At the r2SCAN meta-GGA level, Sc substituting for Hf in Sr2HfSnO6 [P21/c] (1 in 4) shows a total spin magnetic moment of the cell of 0.998 μ_B and a maximum site-projected spin moment of 0.096 μ_B.

At the r2SCAN meta-GGA level, an Er_W center in beta-tungsten silicide (substitution level 1/9) (remark: doubtful) shows a total spin magnetic moment of the cell of 2.9 μ_B and a maximum site-projected spin moment of 2.997 μ_B.

At the r2SCAN meta-GGA level, a H_O center (site 1 of 3) in moganite (silicon(IV) oxide) [#15] (substitution level 1/24) shows a total spin magnetic moment of the cell of 1 μ_B and a maximum site-projected spin moment of 0.140 μ_B.

At the mBEEF level, a neutral Mn interstitial in MnAt2 [C2/m] (36-atom cell) (remark: doubtful: the moment doesn't fit the electron count, so bands are partly filled on this k-mesh) shows a total spin magnetic moment of the cell of 4.247 μ_B and a maximum site-projected spin moment of 4.481 μ_B.

According to HSE06 hybrid DFT, B substituting for C in Cs2MnFeC6N6 [I4/mmm] (1 in 12) has a total spin magnetic moment of the cell of 3 μ_B and a maximum site-projected spin moment of 1.800 μ_B.

At the HLE16 level, a W_Ge center in argutite (germanium oxide) (substitution level 1/16) shows a total spin magnetic moment of the cell of 1.925 μ_B and a maximum site-projected spin moment of 1.760 μ_B.

According to DFT (PBEsol), a neutral Vac_F center (site 3 of 5) in triclinic Li3VOF5 [#1] (supercell of 30 atoms) has a total spin magnetic moment of the cell of 4 μ_B and a maximum site-projected spin moment of 1.181 μ_B.

According to rMGGAC, an As_Se center (next to 3 Pt) in trigonal HfPtS2Se2 [#156] (substitution level 1/8) (remark: doubtful: the moment doesn't fit the electron count, so bands are partly filled on this k-mesh) has a total spin magnetic moment of the cell of 0.891 μ_B and a maximum site-projected spin moment of 0.178 μ_B.

According to r2SCAN meta-GGA, a neutral H vacancy in Cs2NaMnH6 [P-3m1] (30-atom cell) has a total spin magnetic moment of the cell of 9 μ_B and a maximum site-projected spin moment of 3.703 μ_B.

According to r2SCAN meta-GGA, a Cd_In center (site 3 of 4) in monoclinic Y3ScIn4N8 [#8] (substitution level 1/8) has a total spin magnetic moment of the cell of 0.938 μ_B and a maximum site-projected spin moment of 0.150 μ_B.

According to DFT (PBEsol), a Pb_Bi center in rhombohedral SrBi2Al2O7 [#155] (substitution level 1/8) has a total spin magnetic moment of the cell of 1 μ_B and a maximum site-projected spin moment of 0.168 μ_B.

At the mBEEF level, a La_Y center in tetragonal Y2MnS4 [#141] (substitution level 1/8) shows a total spin magnetic moment of the cell of 20 μ_B and a maximum site-projected spin moment of 4.475 μ_B.

According to DFT (PBEsol), a neutral H interstitial in BaSrSe2O6 [R-3] (30-atom cell) has a total spin magnetic moment of the cell of 1 μ_B.

According to r2SCAN+D3(BJ)-ATM, Al substituting for Mo in a sheet of MoTe2 (1 in 12) has a total spin magnetic moment of the cell of 3 μ_B and a maximum site-projected spin moment of 0.477 μ_B.

According to r2SCAN meta-GGA, a C_O center in fluorite cerium(IV) oxide (dopant: C, 2.5%) has a total spin magnetic moment of the cell of 2 μ_B and a maximum site-projected spin moment of 1.159 μ_B.

According to r2SCAN+D3(BJ)-ATM, Mo substituting for Nb in LiSc2NbO6 [R3] (1 in 4) has a total spin magnetic moment of the cell of 1 μ_B.

According to mBJ, a neutral Al-on-As antisite in zinc-blende AlAs [F-43m] (54-atom cell) has a total spin magnetic moment of the cell of 2 μ_B and a maximum site-projected spin moment of 0.170 μ_B.

According to PBEsol+SOC, Li substituting for Si in 3C-SiC [F-43m] (1 in 27) has a total spin magnetic moment of the cell of 1.071 μ_B, a maximum site-projected spin moment of 0.100 μ_B and a max. abs. orbital moment on a single atom of 0.000 μ_B.

According to MS0, a La_Zr center in cubic zirconium pyrovanadate [#205] (substitution level 1/4) has a total spin magnetic moment of the cell of 1 μ_B and a maximum site-projected spin moment of 0.053 μ_B.

According to AM05, a Cd_Si center in elemental silicon-I (substitution level 1/54) (remark: doubtful: the moment doesn't fit the electron count, so bands are partly filled on this k-mesh) has a total spin magnetic moment of the cell of 0.749 μ_B and a maximum site-projected spin moment of 0.058 μ_B.

According to r2SCAN+D3(BJ), an As_Se center (site 2 of 3) in trigonal ordered Cd0.75Zn0.25S0.25Se0.75 [#156] (substitution level 1/12) (remark: doubtful: the moment doesn't fit the electron count, so bands are partly filled on this k-mesh) has a total spin magnetic moment of the cell of 0.778 μ_B and a maximum site-projected spin moment of 0.259 μ_B.

At the DFT-LDA level, Cu substituting for Hg in CdHg2S3 [Cmc21] (1 in 12) (remark: doubtful) shows a total spin magnetic moment of the cell of 0.386 μ_B and a maximum site-projected spin moment of 0.104 μ_B.

At the DFT (PBEsol) level, a neutral V_Nb center in tetragonal AlHfNbO6 [#102] (supercell of 36 atoms) shows a total spin magnetic moment of the cell of 4.946 μ_B and a maximum site-projected spin moment of 0.890 μ_B.

At the PBEsol+U level, a Hg_Ag center in monoclinic AgMnBr3 [#12] (dopant: Hg, 16.7%) shows a total spin magnetic moment of the cell of 29.03 μ_B and a maximum site-projected spin moment of 4.587 μ_B.

At the EV93 level, a Nb_Ge center in orthorhombic Fr2GeP2 [#72] (dopant: Nb, 25%) shows a total spin magnetic moment of the cell of 0.995 μ_B and a maximum site-projected spin moment of 0.602 μ_B.

According to PBEsol+SOC, a Hf_La center in rhombohedral BaLa2RuO6 [#148] (substitution level 1/8) has a total spin magnetic moment of the cell of 6.91 μ_B, a maximum site-projected spin moment of 1.300 μ_B and a max. abs. orbital moment on a single atom of 0.074 μ_B.

According to r2SCAN meta-GGA, a Zn_Cu center in hexagonal KCuTe [#194] (substitution level 1/8) (remark: doubtful: the moment doesn't fit the electron count, so bands are partly filled on this k-mesh) has a total spin magnetic moment of the cell of 0.776 μ_B and a maximum site-projected spin moment of 0.128 μ_B.

At the r2SCAN+D4 level, a neutral Mg_Al center in rhombohedral MgLuAlO4 [#160] (supercell of 28 atoms) shows a total spin magnetic moment of the cell of 1 μ_B and a maximum site-projected spin moment of 0.092 μ_B.

According to r2SCAN meta-GGA, a Cd_V center in scheelite scandium orthovanadate (substitution level 1/4) has a total spin magnetic moment of the cell of 1 μ_B and a maximum site-projected spin moment of 0.719 μ_B.

At the PBEsol+D3(BJ) level, a Hg_Li center in rhombohedral lithium antimony hexafluoride [#148] (substitution level 1/4) shows a total spin magnetic moment of the cell of 0.926 μ_B and a maximum site-projected spin moment of 0.372 μ_B.

At the DFT-LDA level, a neutral V_In center (site 1 of 2) in monoclinic ordered Cs0.5K0.5InI2 [#10] (supercell of 32 atoms) (remark: doubtful) shows a total spin magnetic moment of the cell of 0.000 μ_B and a maximum site-projected spin moment of 0.000 μ_B.

At the PBEsol+SOC level, a neutral Mo_Te center (next to 3 Mo) in orthorhombic ordered W0.25Mo0.75STe [#25] (supercell of 24 atoms) shows a total spin magnetic moment of the cell of 1.999 μ_B, a maximum site-projected spin moment of 1.462 μ_B and a max. abs. orbital moment on a single atom of 0.043 μ_B.